Simulation summary

ordered Mg$_{0.25}$Cd$_{0.75}$Ag [Im$\bar{3}$m]
functional: r2SCAN, from the Fermi surface
average plasma frequency: 8.50 eV

Ag2Au4Bi [Cmcm]
functional: r2SCAN, from the Fermi surface
average plasma frequency: 5.91 eV

Zn$_{4}$Zr$_{5}$ [I4/mmm]
functional: r2SCAN, from the Fermi surface
average plasma frequency: 2.41 eV

ScHf3 [P63/mmc]
functional: r2SCAN, from the Fermi surface
average plasma frequency: 3.16 eV

Ti$_{3}$CsTe$_{3}$ [P6$_{3}$/m]
functional: r2SCAN+rVV10, from the Fermi surface
average plasma frequency: 1.19 eV

LaTe$_{2}$S [Cmcm]
functional: r2SCAN+rVV10, from the Fermi surface
average plasma frequency: 2.87 eV

Cd$_{3}$Ag [Pm$\bar{3}$m]
functional: r2SCAN, from the Fermi surface
average plasma frequency: 9.03 eV

Cu$_{3}$MgH [Pm$\bar{3}$m]
functional: r2SCAN, from the Fermi surface
average plasma frequency: 7.88 eV

VO$_{2}$ [P$\bar{3}$m1]
functional: r2SCAN, from the Fermi surface
average plasma frequency: 1.72 eV

CuZr [Pm$\bar{3}$m]
functional: r2SCAN, from the Fermi surface
average plasma frequency: 4.60 eV

Y3Se4 [C2/m]
functional: r2SCAN+rVV10, from the Fermi surface
average plasma frequency: 3.22 eV

tetragonal RuTa
functional: r2SCAN, from the Fermi surface
average plasma frequency: 6.92 eV

Bi$_{2}$Cu$_{2}$Ba [I4/mmm]
functional: r2SCAN+rVV10, from the Fermi surface
average plasma frequency: 3.36 eV

Pd$_{3}$Se$_{4}$ [C2/m]
functional: r2SCAN+rVV10, from the Fermi surface
average plasma frequency: 3.52 eV

Zr$_{5}$Cl$_{4}$ [P$\bar{3}$m1]
functional: r2SCAN, from the Fermi surface
average plasma frequency: 2.15 eV

MoB-type WB
functional: r2SCAN, from the Fermi surface
average plasma frequency: 5.90 eV